DFT results

formula, functional, remark, terrace diffusion hop rate per path at 250 °C [s⁻¹], terrace diffusion hop rate per path at 400 °C [s⁻¹]
individual Mn adatom at the Pd(111) B-step with triangular microfacets, transition-state theory on RPBE with PBEsol's prefactor, "the same calculation in r2SCAN+rVV10 missed its lab check on barriers; the slab's magnetism may be an artefact; only a scale, as the barrier is under 3 kT", 2.2e+11, 3.7e+11